First-principles data

We ran HISS on interstitial H near the interface of Si3N4 on the polar faces of Al0.25Ga0.75N (1.2 Å into the Al0.25Ga0.75N from interface 1, the metal face, (0001), of Al0.25Ga0.75N against Si3N4, bonded to 1 N at charge +1, bonded to 2 Al + 1 Ga at charge -1) (remark: one site in one model; a metastable level in HSE06; the H stays a proton, with its electrons on the stack's own atoms; its depth differs with its charge; the same calculation in HSE06 missed its lab check) and found that its transition level above valence band of Al0.25Ga0.75N (0/-1) is 2.89 eV.

We ran TASK on a Ga dangling bond (backed by three N) with Si in place of the Ga near the interface of SiO2 on the polar faces of Al0.25Ga0.75N (0.6 Å into the Al0.25Ga0.75N from interface 1, the metal face, (0001), of Al0.25Ga0.75N against SiO2) (remark: one site in one model; a metastable level in HSE06; the defect moves or rebonds away from this site; the same calculation in HSE06 missed its lab check) and found that its transition level above valence band of Al0.25Ga0.75N (0/-1) is 3.62 eV.

When near-interface O vacancy in Al2O3/Al0.25Ga0.75N(0001) (N-face (000-1) Al0.25Ga0.75N/a-Al2O3 interface 2, site 2.9 Å into the Al2O3, bonded to 3 Al) is calculated with TASK (remark: one site in one model; includes a wider rearrangement of the stack; a lower structure may be missing; the same calculation in HSE06 missed its lab check), the transition level above valence band of Al0.25Ga0.75N (+2/0) is 1.61 eV.